Relaxed structures from a DFT study of an extra O atom in amorphous Ni50Ta50

They can include metastable forms, forms that only their symmetry keeps from distorting, and reference structures, such as a clean host or a free molecule. Many lattices were held, and may come from another functional. Learned potentials proposed many of the starting structures, and made any amorphous part.

A cell of the glass with one added O atom (50 Ni, 1 O and 50 Ta atoms), relaxed in r2SCAN:
101
Lattice="11.4177 0.1569 0.0796 0.1553 11.4761 -0.1221 0.0773 -0.1255 10.9351" pbc="T T T"
Ta 2.863 1.179 0.087
Ni 1.906 3.387 0.1
Ta 8.997 4.088 0.313
Ta 11.408 1.656 0.373
Ta 1.825 10.09 0.446
Ta 6.464 0.186 0.703
Ta 8.488 9.159 0.664
Ni 9.028 1.413 0.914
Ni 1 7.793 0.897
Ni 6.201 7.904 0.969
Ni 11.38 4.073 1.441
Ta 2.048 5.488 1.412
Ni 4.225 4.173 1.489
Ni 8.634 6.693 1.552
Ni 10.543 10.924 1.573
Ta 3.646 8.247 1.806
Ni 4.584 1.807 1.943
Ta 7.16 2.636 2.062
Ta 6.442 5.569 2.084
Ni 6.039 9.891 2.144
Ni 1.03 0.43 2.305
Ni 11.03 6.356 2.285
Ni 10.26 8.534 2.283
Ta 3.758 11.033 2.458
Ta 2.069 2.591 2.558
Ni 9.419 4.473 2.691
Ta 8.378 11.32 2.766
Ni 7.877 8.491 3.038
Ta 10.378 2.166 3.103
Ta 0.938 9.489 3.067
Ni 1.736 7.076 3.207
Ni 5.587 7.79 3.428
Ni 5.779 0.522 3.609
Ta 3.858 6.011 3.761
Ta 0.32 4.574 3.883
Ta 5.188 3.359 3.975
Ni 7.648 4.298 4.111
Ta 9.119 6.477 4.065
Ni 7.551 2.011 4.346
Ni 3.259 8.794 4.307
Ni 10.876 0.182 4.439
Ni 3.561 1.567 4.351
Ni 1.992 11.331 4.366
Ni 11.249 7.566 4.496
Ni 2.634 3.97 4.625
Ta 9.664 9.581 4.635
Ta 6.508 9.864 4.703
Ta 6.295 5.926 5.136
Ta 0.98 2.141 5.343
Ni 8.569 0.299 5.469
Ta 9.367 3.152 5.548
Ni 7.767 7.963 5.486
Ta 4.037 10.798 5.617
Ta 1.815 7.007 5.931
Ni 10.92 5.442 6.097
Ta 0.955 9.564 6.084
Ni 6.777 3.516 6.249
Ni 4.015 5.142 6.17
Ta 6.125 0.977 6.268
Ta 4.738 7.762 6.264
Ni 8.434 5.525 6.401
Ta 3.784 2.641 6.604
Ta 10.147 7.653 6.761
Ni 1.978 0.283 6.891
Ta 10.519 0.654 7.016
Ta 1.667 4.616 7.197
Ta 8.167 10.235 7.244
Ni 10.856 3.468 7.399
Ni 5.672 9.918 7.436
Ni 8.214 1.524 7.591
Ta 7.317 7.529 7.749
Ta 3.112 9.178 7.972
Ni 10.566 9.857 7.981
Ta 5.728 5.271 8.057
Ni 3.324 6.457 8.14
Ni 5.9 2.577 8.33
Ta 4.09 0.577 8.428
Ta 1.446 2.133 8.429
Ta 8.317 3.903 8.445
Ni 9.851 5.846 8.521
Ta 0.846 7.71 8.638
Ni 6.558 0.155 8.957
Ni 5.218 7.85 8.993
Ta 1.015 10.96 8.971
Ni 9.278 8.242 9.151
Ni 10.139 2.033 9.28
Ta 3.619 3.725 9.327
Ni 7.108 9.353 9.648
O 3.142 10.696 9.655
Ta 11.494 4.319 9.761
Ta 9.3 11.194 9.77
Ni 1.896 5.702 9.931
Ni 7.719 1.936 10.036
Ta 7.535 6.336 10.19
Ni 2.957 7.853 10.216
Ni 5.223 1.7 10.46
Ni 11.002 9.343 10.529
Ta 6.271 3.918 10.568
Ta 4.811 9.765 10.59
Ta 4.609 6.128 10.728
Ta 10.496 6.731 10.814

A cell of the glass after its guest was taken out (50 Ni and 50 Ta atoms), relaxed in r2SCAN:
100
Lattice="11.4177 0.1569 0.0796 0.1553 11.4761 -0.1221 0.0773 -0.1255 10.9351" pbc="T T T"
Ta 2.858 1.117 0.079
Ni 1.885 3.351 0.092
Ta 8.985 4.115 0.308
Ta 11.415 1.618 0.357
Ta 1.753 10.102 0.599
Ta 6.498 0.151 0.664
Ta 8.491 9.184 0.652
Ni 1.049 7.705 0.845
Ni 9.028 1.425 0.9
Ni 6.176 7.933 0.945
Ni 11.365 4.062 1.425
Ta 2.061 5.441 1.447
Ni 4.249 4.195 1.518
Ni 8.636 6.701 1.538
Ni 10.52 10.932 1.601
Ta 3.688 8.253 1.825
Ni 4.572 1.814 1.945
Ta 7.143 2.651 2.045
Ta 6.434 5.61 2.074
Ni 6.005 9.915 2.12
Ni 10.272 8.529 2.247
Ni 11.043 6.35 2.269
Ni 0.991 0.479 2.368
Ta 3.741 11.018 2.474
Ta 2.073 2.61 2.554
Ni 9.411 4.486 2.68
Ta 8.353 11.363 2.771
Ni 7.874 8.495 3.009
Ta 10.352 2.186 3.091
Ta 0.912 9.475 3.083
Ni 1.755 7.067 3.199
Ni 5.592 7.813 3.449
Ni 5.741 0.541 3.622
Ta 3.871 6.003 3.781
Ta 0.303 4.576 3.89
Ta 5.188 3.346 3.992
Ni 7.664 4.282 4.114
Ta 9.111 6.495 4.053
Ni 3.525 1.572 4.337
Ni 7.549 2 4.337
Ni 3.219 8.791 4.393
Ni 1.984 11.303 4.374
Ni 10.865 0.222 4.467
Ni 11.244 7.557 4.468
Ni 2.618 3.963 4.647
Ta 9.654 9.606 4.607
Ta 6.57 9.905 4.686
Ta 6.313 5.892 5.14
Ta 0.97 2.126 5.354
Ni 8.604 0.316 5.51
Ni 7.727 7.959 5.476
Ta 9.369 3.106 5.573
Ta 4.088 10.82 5.562
Ta 1.811 6.966 5.887
Ni 10.934 5.431 6.129
Ta 0.899 9.552 6.055
Ni 4.018 5.111 6.19
Ta 4.786 7.723 6.232
Ta 6.18 0.975 6.292
Ni 6.78 3.507 6.262
Ni 8.449 5.516 6.408
Ta 3.787 2.602 6.611
Ta 10.104 7.656 6.724
Ni 1.994 0.227 6.873
Ta 10.562 0.625 7.106
Ta 1.683 4.568 7.214
Ta 8.216 10.226 7.266
Ni 10.876 3.427 7.418
Ni 5.701 9.941 7.415
Ni 8.256 1.528 7.629
Ta 7.317 7.528 7.764
Ta 3.192 9.124 7.781
Ni 10.668 9.838 8.04
Ta 5.71 5.269 8.077
Ni 3.314 6.443 8.143
Ni 5.908 2.562 8.347
Ta 4.081 0.536 8.438
Ta 1.489 2.045 8.458
Ta 8.302 3.935 8.461
Ni 9.855 5.869 8.526
Ta 0.826 7.667 8.57
Ni 6.594 0.155 8.943
Ni 5.186 7.886 8.991
Ta 1.354 10.8 9.013
Ni 9.255 8.278 9.155
Ni 10.113 2.088 9.32
Ta 3.605 3.721 9.328
Ni 7.044 9.378 9.686
Ta 11.511 4.324 9.759
Ta 9.352 11.182 9.759
Ni 1.888 5.768 9.972
Ni 7.706 1.945 10.051
Ni 2.891 8.066 10.11
Ta 7.484 6.341 10.203
Ta 4.577 9.974 10.429
Ni 5.209 1.664 10.467
Ni 11.037 9.34 10.519
Ta 6.231 3.92 10.583
Ta 4.521 6.186 10.689
Ta 10.479 6.758 10.796

A cell of the glass with one added O atom (50 Ni, 1 O and 50 Ta atoms), relaxed in r2SCAN:
101
Lattice="11.4177 0.1569 0.0796 0.1553 11.4761 -0.1221 0.0773 -0.1255 10.9351" pbc="T T T"
Ta 2.879 1.165 0.101
Ni 1.84 3.356 0.104
Ni 5.686 8.544 0.248
Ta 0.041 1.5 0.342
Ta 9.016 4.128 0.343
Ta 1.769 10.103 0.543
Ta 6.548 11.447 0.561
Ta 8.187 8.925 0.826
Ni 1.087 7.66 0.863
Ni 9.086 1.488 1.058
Ni 4.194 3.902 1.23
Ni 11.345 4.024 1.506
Ta 2.028 5.39 1.47
Ni 8.655 6.538 1.662
Ni 10.556 10.957 1.655
Ta 3.626 8.263 1.839
Ta 7.027 2.443 1.945
Ta 6.578 5.102 2.048
Ni 4.579 1.684 2.082
Ni 6.088 7.319 2.105
Ni 10.156 8.525 2.323
Ni 6.168 9.822 2.326
Ni 1.061 0.444 2.382
Ni 11.038 6.348 2.358
Ta 3.786 10.962 2.467
Ta 2.113 2.598 2.605
Ni 9.383 4.358 2.799
Ta 8.38 11.226 2.796
Ta 0.916 9.379 3.041
Ta 10.401 2.102 3.239
Ni 1.755 6.962 3.259
Ni 7.861 8.289 3.322
Ta 4.036 5.976 3.472
Ni 5.79 0.417 3.755
Ni 5.118 8.479 3.927
Ta 5.206 3.37 4.048
Ta 0.293 4.536 3.968
Ni 7.588 4.357 4.249
Ta 9.185 6.393 4.202
Ni 7.561 2.039 4.293
Ni 2.086 11.231 4.351
Ni 11.024 0.135 4.485
Ni 3.567 1.536 4.464
Ni 2.639 4.043 4.641
Ni 11.267 7.528 4.56
Ni 2.877 8.757 4.574
Ta 9.805 9.624 4.683
Ta 6.406 6.351 4.873
Ta 6.919 9.709 5.09
Ta 1.047 2.132 5.388
Ni 8.736 0.428 5.457
Ta 4.242 10.668 5.463
Ta 9.351 3.238 5.582
Ta 1.877 6.886 5.924
Ni 4.169 5.202 6.048
Ta 0.912 9.58 6.147
Ta 6.235 0.969 6.231
O 8.539 8.927 6.24
Ni 6.656 3.588 6.282
Ni 10.911 5.436 6.257
Ta 4.765 7.736 6.297
Ni 8.329 5.567 6.506
Ta 3.882 2.72 6.648
Ni 2.078 0.253 6.803
Ta 10.207 7.722 6.857
Ta 10.647 0.686 7.097
Ta 1.706 4.537 7.218
Ni 8.272 1.683 7.538
Ni 10.863 3.367 7.462
Ta 7.316 7.743 7.496
Ni 5.719 10.006 7.505
Ta 8.36 10.564 7.524
Ta 3.17 9.164 7.788
Ta 5.783 5.335 8.001
Ni 3.361 6.398 8.157
Ni 10.72 9.912 8.218
Ta 4.06 0.684 8.373
Ni 5.93 2.603 8.354
Ta 1.501 2.091 8.484
Ta 8.432 3.925 8.494
Ni 9.818 5.935 8.599
Ta 0.875 7.704 8.751
Ni 5.27 7.846 8.917
Ni 6.517 0.292 8.992
Ta 1.349 10.914 9.035
Ni 9.269 8.301 9.258
Ni 10.148 1.96 9.364
Ta 3.646 3.713 9.392
Ni 7.139 9.487 9.55
Ta 11.492 4.388 9.759
Ni 1.965 5.753 10.005
Ni 7.789 1.891 10.113
Ta 4.543 10.175 10.053
Ta 7.488 6.473 10.155
Ni 3.039 8.014 10.176
Ta 9.384 11.065 10.154
Ta 6.339 3.961 10.459
Ni 5.265 1.748 10.603
Ni 11 9.262 10.706
Ta 4.604 6.129 10.817
Ta 10.457 6.756 10.907

A cell of the glass with one added O atom (50 Ni, 1 O and 50 Ta atoms), relaxed in r2SCAN:
101
Lattice="11.3612 -0.0675 0.0042 -0.0645 11.0929 -0.0138 0.0043 -0.0141 11.3351" pbc="T T T"
Ta 10.474 8.538 0.127
Ta 7.989 1.643 0.237
Ni 0.602 6.307 0.17
Ni 9.091 3.896 0.35
Ta 3.366 6.694 0.338
Ta 11.093 2.01 0.377
Ni 5.434 1.75 0.466
Ni 4.965 4.478 0.519
Ta 2.032 4.087 0.615
Ni 9.495 6.285 0.646
Ta 2.468 1.249 0.923
Ni 0.457 10.554 1.029
Ni 5.246 8.793 1.077
Ta 7.758 8.095 1.152
Ni 1.364 8.296 1.375
Ni 6.904 10.534 1.351
Ni 10.95 4.586 1.56
Ni 5.839 6.451 1.615
Ni 6.868 3.493 1.734
Ta 9.453 10.841 1.799
Ta 4.428 10.998 2.082
Ni 3.524 5.245 2.41
Ta 4.317 2.843 2.51
Ta 9.564 2.683 2.611
Ta 1.293 6.252 2.638
Ni 2.158 10.211 2.602
Ta 8.291 5.311 2.746
Ni 0.33 1.169 2.783
Ta 3.819 7.961 2.846
Ta 10.134 7.715 2.876
Ta 7.143 1.155 3.042
Ta 1.308 3.413 2.987
Ni 5.882 9.654 3.495
Ni 8.213 9.869 3.635
Ni 5.438 5.41 3.766
Ta 7.106 7.549 3.793
Ni 10.534 4.821 3.937
Ta 11.164 10.155 3.98
Ni 1.514 8.271 4.067
Ta 2.696 1.135 4.24
Ni 9.6 0.852 4.429
Ni 5.16 0.705 4.529
Ta 6.235 3.277 4.545
Ni 3.671 9.808 4.484
Ni 3.137 6.115 4.65
Ni 8.714 3.192 4.828
Ni 9.329 6.916 5.064
Ni 5.037 7.433 5.089
Ta 0.121 2.626 5.237
Ni 7.487 5.314 5.285
Ta 2.844 3.716 5.471
Ta 0.832 5.743 5.528
Ni 1.596 10.349 5.625
Ta 7.603 0.954 5.901
Ta 8.78 9.495 5.985
Ta 11.26 8.31 6.088
Ta 5.748 9.66 6.064
Ni 7.142 7.432 6.291
Ta 2.974 8.078 6.294
Ta 5.149 5.05 6.543
Ta 4.809 2.031 6.648
Ta 9.611 4.898 6.564
Ni 3.663 10.875 6.698
Ta 10.865 0.079 6.866
Ni 7.299 3.432 6.932
Ni 9.545 2.336 6.959
Ni 2.826 5.736 7.228
Ta 1.883 1.513 7.259
Ni 9.203 7.306 7.501
Ni 5.137 7.335 7.623
Ta 0.53 3.974 7.806
Ni 0.746 7.009 7.927
Ni 5.933 0.271 7.976
Ta 1.851 9.598 8.123
Ni 3.388 3.493 8.159
Ta 7.318 5.735 8.297
Ta 7.203 8.905 8.41
Ta 8.435 0.476 8.561
Ni 4.497 9.517 8.559
Ta 10.241 9.169 8.716
Ni 10.848 1.785 8.948
Ni 3.2 7.499 9.012
Ta 8.974 3.552 9.137
Ta 5.907 3.121 9.153
Ta 3.651 0.845 9.273
Ni 4.781 5.392 9.306
Ta 10.291 6.081 9.428
O 7.623 2.071 9.604
Ta 2.118 5.338 9.586
Ni 1.64 2.529 9.802
Ta 0.967 0.052 9.925
Ni 8.36 7.502 10.08
Ni 1.126 8.154 10.126
Ta 5.533 7.676 10.177
Ni 11.254 4.09 10.416
Ni 3.79 3.042 10.536
Ta 5.724 10.687 10.481
Ni 10.007 0.029 10.619
Ni 8.066 9.827 10.632
Ta 7.207 5.31 11.079
Ta 3.03 9.555 11.107

A cell of the glass after its guest was taken out (50 Ni and 50 Ta atoms), relaxed in r2SCAN:
100
Lattice="11.3612 -0.0675 0.0042 -0.0645 11.0929 -0.0138 0.0043 -0.0141 11.3351" pbc="T T T"
Ta 7.927 1.698 0.086
Ta 10.46 8.534 0.145
Ni 0.604 6.316 0.161
Ni 5.415 1.858 0.409
Ta 11.106 2.014 0.372
Ni 9.136 3.869 0.362
Ta 3.362 6.691 0.351
Ta 2.041 4.09 0.629
Ni 4.945 4.482 0.555
Ni 9.48 6.266 0.62
Ta 2.494 1.269 0.907
Ni 5.236 8.799 1.047
Ni 0.469 10.554 1.019
Ta 7.762 8.044 1.154
Ni 6.901 10.486 1.336
Ni 1.372 8.302 1.378
Ni 10.957 4.615 1.584
Ni 5.839 6.454 1.604
Ta 9.435 10.881 1.728
Ni 6.853 3.518 1.788
Ta 4.451 11.017 2.072
Ni 3.53 5.252 2.441
Ta 4.318 2.842 2.523
Ta 9.554 2.672 2.6
Ta 1.304 6.257 2.646
Ni 2.173 10.222 2.593
Ta 8.299 5.297 2.747
Ni 0.339 1.16 2.775
Ta 3.828 7.974 2.831
Ta 10.135 7.668 2.898
Ta 7.141 1.158 2.954
Ta 1.295 3.406 2.995
Ni 5.888 9.641 3.498
Ni 8.24 9.828 3.557
Ni 5.458 5.41 3.775
Ta 7.116 7.525 3.808
Ta 11.159 10.14 3.946
Ni 10.522 4.805 3.96
Ni 1.519 8.285 4.08
Ta 2.708 1.139 4.243
Ni 9.572 0.825 4.404
Ni 5.188 0.702 4.535
Ta 6.245 3.251 4.548
Ni 3.667 9.815 4.482
Ni 3.135 6.135 4.669
Ni 8.719 3.169 4.835
Ni 9.326 6.886 5.095
Ni 5.026 7.472 5.075
Ta 0.104 2.59 5.233
Ni 7.488 5.26 5.322
Ta 2.822 3.731 5.465
Ta 0.82 5.756 5.535
Ni 1.574 10.376 5.628
Ta 7.596 0.941 5.893
Ta 8.753 9.478 5.936
Ta 11.243 8.327 6.102
Ta 5.748 9.667 6.074
Ni 7.135 7.411 6.294
Ta 2.961 8.096 6.306
Ta 5.149 5.082 6.494
Ta 4.777 2.059 6.644
Ta 9.611 4.875 6.583
Ni 3.663 10.885 6.702
Ta 10.808 0.077 6.877
Ni 9.547 2.323 6.96
Ni 7.3 3.341 7.028
Ni 2.822 5.747 7.234
Ta 1.855 1.505 7.263
Ni 9.197 7.309 7.515
Ni 5.128 7.335 7.628
Ta 0.526 3.988 7.819
Ni 0.725 7.018 7.948
Ni 5.931 0.321 7.962
Ni 3.404 3.485 8.13
Ta 1.845 9.612 8.13
Ta 7.297 5.73 8.281
Ta 7.217 8.933 8.4
Ni 4.521 9.539 8.593
Ta 8.334 0.607 8.689
Ta 10.227 9.178 8.73
Ni 10.842 1.789 8.952
Ni 3.211 7.509 9.033
Ta 8.916 3.486 9.179
Ta 3.646 0.866 9.268
Ta 6.067 2.956 9.286
Ni 4.836 5.333 9.307
Ta 10.256 6.034 9.425
Ta 2.133 5.344 9.586
Ni 1.641 2.53 9.793
Ta 0.977 0.047 9.936
Ni 8.347 7.491 10.073
Ni 1.131 8.189 10.148
Ta 5.546 7.658 10.17
Ni 11.279 4.093 10.423
Ta 5.816 10.811 10.436
Ni 3.781 3.129 10.467
Ni 10.003 0.056 10.588
Ni 8.091 9.814 10.653
Ta 7.223 5.205 11.033
Ta 3.064 9.571 11.103

A cell of the glass with one added O atom (50 Ni, 1 O and 50 Ta atoms), relaxed in r2SCAN:
101
Lattice="11.3612 -0.0675 0.0042 -0.0645 11.0929 -0.0138 0.0043 -0.0141 11.3351" pbc="T T T"
Ta 7.916 1.779 0.048
Ni 0.614 6.349 0.159
Ta 10.472 8.6 0.22
Ta 11.146 2.073 0.313
Ni 9.175 3.951 0.316
Ta 3.38 6.702 0.321
Ni 5.396 1.853 0.404
Ni 4.941 4.464 0.5
Ta 2.065 4.099 0.585
Ni 9.463 6.319 0.683
Ta 2.562 1.3 0.863
Ni 0.549 10.666 0.925
Ni 5.286 8.797 1.063
Ta 7.757 8.101 1.321
Ni 6.907 10.55 1.343
Ni 1.365 8.329 1.404
Ni 10.977 4.663 1.595
Ni 5.825 6.413 1.595
Ta 9.479 0.024 1.661
Ni 6.815 3.49 1.736
Ta 4.519 11.016 2.111
Ni 3.595 5.238 2.399
O 9.609 9.122 2.38
Ta 9.576 2.737 2.549
Ta 4.336 2.851 2.518
Ni 2.273 10.211 2.509
Ta 1.431 6.224 2.597
Ni 0.401 1.222 2.744
Ta 8.217 5.163 2.772
Ta 3.874 7.954 2.818
Ta 7.198 1.204 2.975
Ta 1.329 3.43 2.975
Ta 10.262 7.24 3.014
Ni 6.046 9.603 3.481
Ta -0.056 10.044 3.521
Ta 6.919 7.247 3.849
Ni 5.366 5.302 3.852
Ni 10.526 4.765 3.989
Ni 1.585 8.243 4.081
Ta 2.728 1.136 4.229
Ta 8.509 9.568 4.236
Ni 9.662 0.826 4.251
Ni 3.696 9.783 4.441
Ni 5.215 0.631 4.535
Ta 6.23 3.179 4.592
Ni 3.071 6.12 4.644
Ni 8.729 3.147 4.827
Ni 9.227 6.818 5.103
Ta 0.108 2.585 5.213
Ni 4.958 7.391 5.171
Ni 7.435 5.207 5.418
Ta 2.822 3.742 5.463
Ta 0.755 5.875 5.53
Ni 1.494 10.359 5.51
Ta 7.678 0.918 5.867
Ta 11.027 8.408 5.94
Ta 5.785 9.631 6.043
Ni 7.187 7.487 6.32
Ta 2.904 8.126 6.301
Ta 9.588 4.866 6.613
Ta 5.136 4.998 6.569
Ni 3.629 10.859 6.626
Ta 10.678 -0.02 6.708
Ta 4.782 2.005 6.652
Ni 8.585 9.64 6.659
Ni 9.606 2.309 6.936
Ni 7.326 3.267 7.045
Ta 1.813 1.494 7.203
Ni 2.797 5.78 7.209
Ni 9.219 7.377 7.544
Ni 5.126 7.319 7.646
Ta 0.531 4.013 7.799
Ni 5.939 0.297 7.94
Ni 0.669 7.109 7.867
Ni 3.385 3.501 8.104
Ta 1.775 9.632 8.063
Ta 7.279 5.764 8.284
Ta 7.181 8.951 8.489
Ni 4.492 9.54 8.553
Ta 8.292 0.656 8.696
Ta 10.243 9.203 8.814
Ni 10.826 1.762 8.903
Ni 3.177 7.551 9.017
Ta 3.631 0.859 9.189
Ta 8.927 3.539 9.164
Ta 6.061 2.977 9.266
Ni 4.811 5.348 9.319
Ta 2.112 5.399 9.546
Ta 10.238 6.121 9.463
Ni 1.632 2.56 9.733
Ta 0.981 0.078 9.868
Ni 1.082 8.215 10.143
Ni 8.3 7.508 10.16
Ta 5.521 7.676 10.2
Ni 3.785 3.098 10.422
Ni 11.294 4.147 10.38
Ta 5.783 10.828 10.451
Ni 10.003 0.093 10.569
Ni 8.083 9.831 10.706
Ta 7.231 5.244 11.039
Ta 3.027 9.608 11.084

A cell of the glass with one added O atom (50 Ni, 1 O and 50 Ta atoms), relaxed in r2SCAN:
101
Lattice="11.3587 0.1628 0.0376 0.1632 11.0991 -0.0544 0.038 -0.0547 11.3577" pbc="T T T"
Ta 8.383 3.74 0.688
Ni 3.093 8.098 0.684
Ni 5.641 10.914 0.735
Ni 5.091 3.564 0.844
Ta 5.516 8.483 0.779
Ta 1.338 10.136 0.849
Ta 8.255 10.108 1.126
Ta 3.447 1.25 1.347
Ta 10.841 5.695 1.323
Ta 4.091 5.702 1.387
Ni 0.992 7.622 1.537
O 6.046 6.626 1.563
Ta 8.184 6.824 1.673
Ni 0.704 1.302 1.817
Ta 1.704 3.529 1.802
Ni 8.705 1.448 2.042
Ni 10.429 3.169 2.007
Ta 6.348 1.763 2.05
Ni 10.158 8.581 2.094
Ni 10.558 10.832 2.116
Ni 3.702 9.997 2.155
Ni 1.738 5.711 2.783
Ni 6.023 9.792 2.908
Ni 6.529 4.382 2.988
Ni 9.127 4.963 2.993
Ni 3.215 7.666 3.032
Ta 4.289 3.175 3.38
Ni 8.096 8.657 3.399
Ta 5.754 7.288 3.544
Ta 1.088 9.269 3.475
Ni 4.741 0.635 3.83
Ta 2.213 0.961 3.824
Ta 10.522 6.962 3.846
Ni 4.023 5.521 3.958
Ta 7.888 11.133 3.981
Ta 10.632 1.305 4.094
Ta 8.388 2.971 4.064
Ta 11.295 4.126 4.158
Ni 7.818 6.373 4.295
Ni 10.065 9.997 4.434
Ni 2.264 3.867 4.493
Ta 3.832 9.448 4.609
Ni 6.209 2.315 4.892
Ta 1.91 6.585 5.112
Ni 6.302 9.034 5.304
Ta 6.109 4.927 5.526
Ni 3.84 2.158 5.649
Ni 0.166 8.373 5.583
Ta 8.821 8.292 5.731
Ni 4.358 7.139 5.769
Ni 1.303 2.053 5.953
Ta 9.192 5.316 6.014
Ta 0.835 10.743 5.971
Ta 5.753 0.216 6.245
Ni 10.265 2.851 6.233
Ni 3.32 11.107 6.308
Ta 3.551 4.493 6.547
Ta 8.648 0.922 6.559
Ni 2.425 8.679 6.566
Ni 7.873 3.292 6.671
Ni 6.9 7.065 6.658
Ta 0.91 4.364 6.851
Ni 11.035 6.682 6.906
Ni 9.987 9.995 6.979
Ni 7.445 9.504 7.528
Ta 4.79 8.739 7.631
Ta 5.556 2.768 7.654
Ni 5.031 6.072 7.893
Ta 2.829 2.056 8.139
Ta 2.503 6.666 8.156
Ta 0.258 8.656 8.188
Ni 2.248 10.464 8.346
Ni 4.465 0.12 8.432
Ta 11.191 1.54 8.369
Ta 10.067 4.534 8.439
Ta 7.33 5.017 8.374
Ni 6.875 0.723 8.505
Ta 8.982 7.433 8.522
Ni 1.665 4.135 9.072
Ni 6.528 7.519 9.062
Ta 8.638 2.366 9.243
Ni 0.14 6.231 9.382
Ta 9.23 10.411 9.357
Ta 4.283 4.551 9.619
Ta 6.459 9.932 9.91
Ni 4.218 7.264 10.022
Ni 0.431 10.293 9.974
Ni 1.782 8.204 10.067
Ni 6.627 3.366 10.273
Ta 4.9 1.642 10.36
Ta 1.709 1.22 10.508
Ta 3.657 9.973 10.453
Ni 9.272 5.864 10.638
Ta 11.226 3.631 10.773
Ni 8.04 8.127 10.831
Ni 2.832 3.313 11.049
Ta 6.545 5.791 11.002
Ta 10.577 8.228 11.049
Ni 7.466 1.008 11.102
Ta 1.928 5.877 11.088
Ta 10.176 1.071 11.367

A cell of the glass with one added O atom (50 Ni, 1 O and 50 Ta atoms), relaxed in r2SCAN:
101
Lattice="11.3587 0.1628 0.0376 0.1632 11.0991 -0.0544 0.038 -0.0547 11.3577" pbc="T T T"
Ni 2.946 8.11 0.536
Ta 1.177 10.062 0.671
Ni 5.606 10.853 0.733
Ni 5.103 3.542 0.817
Ta 8.357 3.771 0.753
Ta 5.441 8.286 0.755
Ta 3.416 1.206 1.298
Ta 4.13 5.708 1.315
Ta 7.919 10.085 1.425
Ta 10.843 5.69 1.46
Ni 0.961 7.572 1.627
Ta 8.091 6.756 1.679
Ni 0.689 1.138 1.781
Ta 1.587 3.438 1.809
Ni 10.01 8.496 1.81
Ni 8.695 1.481 2.012
Ta 6.341 1.755 2.015
Ni 10.429 3.179 2.053
Ni 3.639 9.976 2.078
Ni 10.417 10.78 2.05
Ni 6.396 4.754 2.743
Ni 1.817 5.652 2.697
Ni 3.207 7.672 2.889
Ni 5.912 9.777 2.954
Ni 9.056 4.965 3.104
Ta 4.3 3.202 3.32
Ta 1.067 9.433 3.298
Ta 5.697 7.331 3.457
Ni 8.061 8.638 3.464
Ni 4.74 0.655 3.83
Ta 2.255 1.025 3.834
Ni 4.037 5.538 3.918
Ta 10.383 7.141 3.859
Ta 10.704 1.324 3.967
Ta 7.889 11.135 4.013
Ta 8.382 2.915 4.098
Ta 11.239 4.258 4.217
Ni 7.775 6.462 4.323
Ni 10.052 9.966 4.335
Ni 2.241 3.849 4.437
Ta 3.764 9.433 4.577
Ni 6.17 2.395 4.809
Ta 1.927 6.574 5.01
Ni 6.297 9.001 5.311
Ni 0.316 8.402 5.401
Ta 6.108 4.949 5.501
Ni 3.836 2.177 5.616
Ni 4.388 7.149 5.777
Ni 1.314 2.059 5.946
Ta 8.939 8.533 5.915
Ta 0.829 10.771 5.884
Ta 9.059 5.337 6.007
Ta 5.845 0.27 6.187
Ni 10.266 2.89 6.186
Ni 3.366 11.096 6.269
Ta 8.906 0.737 6.4
Ta 3.586 4.488 6.473
Ni 2.471 8.695 6.578
Ni 7.849 3.107 6.677
Ni 11.026 6.639 6.653
Ni 6.96 7.095 6.698
Ta 0.963 4.342 6.835
O 10.743 10.908 7.393
Ni 7.308 9.504 7.533
Ta 5.588 2.82 7.647
Ta 4.775 8.712 7.688
Ni 5.07 6.055 7.872
Ta 11.497 8.796 7.934
Ta 2.524 6.624 8.017
Ta 2.91 2.025 8.117
Ta 10.067 4.539 8.326
Ni 2.36 10.481 8.346
Ni 4.611 0.091 8.378
Ni 6.996 0.726 8.415
Ta 11.278 1.679 8.379
Ta 7.34 5.031 8.388
Ta 8.986 7.429 8.521
Ta 9.338 10.509 8.906
Ni 1.735 4.089 9.05
Ni 0.246 6.167 9.104
Ta 8.665 2.42 9.2
Ni 6.512 7.537 9.154
Ta 4.297 4.529 9.61
Ni 1.857 8.241 9.728
Ni 0.435 10.277 9.83
Ni 4.17 7.174 9.978
Ta 6.64 9.91 9.98
Ta 4.972 1.598 10.325
Ni 6.672 3.332 10.302
Ta 3.688 9.995 10.426
Ta 1.714 1.256 10.466
Ni 9.299 5.756 10.609
Ta 11.231 3.785 10.722
Ta 10.821 7.929 10.843
Ni 8.16 8.081 10.924
Ta 6.502 5.778 11.046
Ta 1.894 5.898 11.018
Ni 7.548 0.93 11.076
Ni 2.849 3.329 11.096
Ni 9.692 10.021 11.194
Ta 10.25 1.27 11.291
